{"formula": "InCr3O4Cl4", "sg": "Fmm2", "case": "atomically thin sheet, 1L", "xc": "rev-vdW-DF2", "heat of formation [eV/atom]": -1.62}
{"formula": "ordered CdTe0.25S0.75", "sg": "P-43m", "xc": "GGA-PBE", "hole effective mass mh* harmonically averaged over directions [m_0]": 0.220, "shear modulus (VRH average) [GPa]": 15.75, "Young's modulus (Voigt–Reuss–Hill average) [GPa]": 42.59, "energy of mixing ΔE_mix (reference states: CdTe and CdS, both in space group F-43m) [meV atom⁻¹]": 30.52, "Poisson's ratio (Hill)": 0.352, "longitudinal acoustic velocity (polycrystalline average) [km/s]": 3.748}
{"formula": "(001)-oriented IrPd2NiGe2 surface", "sg": "P-4m2", "case": "12.7-Å-thick slab", "xc": "optB88-vdW", "remark": "doubtful: it includes the strain energy of another functional's geometry", "surface energy γ [J/m^2]": 1.36}
{"formula": "PbSe", "case": "(001) film, about 9 Å thick", "xc": "revPBE", "CBM depth below vacuum [eV]": 3.51}